Simulation summary

Within r2SCAN, orthorhombic Rh$_5$NiTi$_6$ (space group Immm) is found to have a states at the Fermi level per eV per atom of its element (Ti 3d) of 1.43, a states at the Fermi level per eV per atom of its element (Ni 3d) of 0.77 and a states at the Fermi level per eV per atom of its element (Rh 4d) of 0.47.
Within r2SCAN+rVV10, rhombohedral PtY$_8$Te$_4$Se$_3$ (space group R-3m) is found to have a mean Bader charge (Y) of 1.71 e, a mean Bader charge (Pt) of -2.87 e, a mean Bader charge (Te) of -1.47 e and a mean Bader charge (Se) of -1.63 e.
Within r2SCAN+U+rVV10, monoclinic FeCdRbBr$_5$ (space group C2/c) is found to have a mean Bader basin volume (Rb) of 28.7 Å³, a mean Bader basin volume (Cd) of 17.4 Å³, a mean Bader basin volume (Fe) of 14.8 Å³ and a mean Bader basin volume (Br) of 39.3 Å³.
orthorhombic ZnCu$_3$La$_4$ (space group Pmm2) was studied in r2SCAN, where its bulk modulus equals 51 GPa.
Within r2SCAN, orthorhombic RuNi$_2$Y$_6$ (space group Immm) is found to have a states at the Fermi level per eV per atom of its element (Y 4d) of 0.92, a states at the Fermi level per eV per atom of its element (Ni 3d) of 0.49 and a states at the Fermi level per eV per atom of its element (Ru 4d) of 0.39.
Within r2SCAN, tetragonal RhFeMg (space group P4/nmm) is found to have a formation energy of -0.29 eV per atom.
Within r2SCAN, monoclinic Bi$_2$Pt$_6$As (space group C2/m) is found to have a resistivity times mean free path along worst axis of 22.3 ×10⁻¹⁶ Ω m².
Within r2SCAN+rVV10, monoclinic C$_{20}$H$_{22}$O$_6$ (space group C2) is found to have a hole mass (along b) of 42 m_e.
Within r2SCAN, hexagonal Au$_2$Cu$_3$Y (space group P6/mmm) is found to have a plasma frequency of 5.90 eV, a rms Fermi velocity of 7.75 ×10⁵ m/s, a resistivity times mean free path of 11.4 ×10⁻¹⁶ Ω m², a lowest plasma frequency of 5.02 eV, a highest plasma frequency of 7.35 eV and a resistivity times mean free path along best axis of 7.88 ×10⁻¹⁶ Ω m².
Within r2SCAN+rVV10, monoclinic La$_4$GeAs$_2$S (space group P2/m) is found to have a mean Bader basin volume (La) of 23.2 Å³, a mean Bader basin volume (Ge) of 35.9 Å³, a mean Bader basin volume (As) of 35.1 Å³ and a mean Bader basin volume (S) of 31.0 Å³.
tetragonal OsRuLa$_2$P$_2$O$_2$ (space group P-4m2) was studied in r2SCAN, where its absorption of a small sphere in water (400 to 700 nm) equals 14 μm²/μm³ and its absorption of a small sphere in water (700 to 1350 nm) equals 3.2 μm²/μm³.
monoclinic MnZn$_2$Br$_8$ (space group C2/m) was studied in HSE06, where its calculated band gap equals 0.54 eV.
monoclinic IrGaSe$_3$ (space group P2$_1$/m) was studied in r2SCAN+rVV10, where its bulk over shear modulus equals 1.86, its longitudinal sound speed equals 3.03 km/s, its transverse sound speed equals 1.69 km/s, its mean sound speed equals 1.89 km/s, its Debye temperature equals 198 K and its minimum lattice thermal conductivity equals 0.44 W/(m K).
Within r2SCAN+U, orthorhombic MnLi$_5$Cl$_8$ (space group Cmmm) is found to have a distance to the next valence band of its spin of 0.49 eV.
Within r2SCAN, orthorhombic MnErGe (space group Pnma) is found to have an interband ε2 (0.5 eV) of 32, an interband ε2 (0.75 eV) of 26, an interband ε2 (1 eV) of 23, an interband ε2 (1.25 eV) of 22, an interband ε2 (1.5 eV) of 20 and an interband ε2 (2 eV) of 14.
Within r2SCAN, orthorhombic titanium(IV) oxide (space group Pbcn) is found to have an energy above hull of 16 meV/atom, a cohesive energy of 6.77 eV/atom and a density of 4.28 g/cm³. Experiment gives TiO2 (phase not stated) a cohesive energy of 435 kcal/mol. Experiment gives TiO2 (rutile, P42/mnm) a density of 4.17 g/cm³ (given as specific gravity).